crystal  symmetry  system  method  remark  N(E) within ~0.4 eV of EF [states/eV per atom]
MgAg2Zn  Fm-3m  -  r2SCAN+SOC  -  0.264
CaY2Pd  P4/mmm  -  PBEsol  -  1.164
In3Cu2Au3Pd  No. 189  -  WC  -  0.340
In2AgSc3  No. 123  neutral scandium vacancy (12-fold site), cell size N_atoms = 24  r²SCAN  -  0.782
Cu9Ag2Ca  No. 12  neutral interstitial oxygen, cell size N_atoms = 36  HSE06  -  0.237
ZrIrPt2  P4/mmm  -  r2SCAN+SOC  -  0.520
Ni2Ge  No. 194  tantalum substitutional on germanium, 16.7% Ta doping  MS-PBEl  -  0.508
2Ha-TaSe2  -  zirconium substitutional on tantalum, 1 of 8 replaced  PBEsol  -  0.626
V2Ti4C3N3  No. 156  -  PBEsol  -  0.435
In2Au4SbBi  I4/mmm  neutral Au-on-Sb antisite, 32-atom cell  HSE06  -  0.339
Y4AsSe3  Cmmm  -  r2SCAN+SOC  -  0.419
Mg3ScNi4  P4/mmm  neutral Sc vacancy, 32-atom cell  LDA  doubtful: the average over energy may be far from the value at the Fermi level itself, and can even change the other way  0.528
AlAg3  No. 15  neutral aluminum-on-silver antisite defect (next to 9 Ag and 3 Al), cell size N_atoms = 32  LDA  -  0.272
ZrY2N3  No. 139  -  HSE06  -  0.160
ZnCuHfMg  No. 216  neutral hafnium-on-copper antisite defect, cell size N_atoms = 32  PBEsol  -  0.447
PdPt6Mo  No. 123  -  HSE03  -  0.768